DFT results

Calculations on Ga2AlP2As (P-3m1) (at 6 GPa) with HSE03 yield a volume of 16 Å³ per atom. With vdW-DF-cx, we obtain for VTaB₄ (P6/mmm) ((1+1) SL) a density of states within about 0.4 eV of the Fermi level of 0.393 states/eV per atom. Calculations on CsK2Au3Br6 (C2/m) with hybrid DFT (HSE06) yield a bulk modulus of 8 GPa. Calculations on In₅NP₄ (I4̄) with DFT-PBEsol yield a shear modulus (Hill average) of 34.36 GPa, a Young's modulus (Hill average) of 89.62 GPa, an elastic constant C11 of 114.1 GPa, an elastic constant C12 of 52.16 GPa and an elastic constant C13 of 61.87 GPa.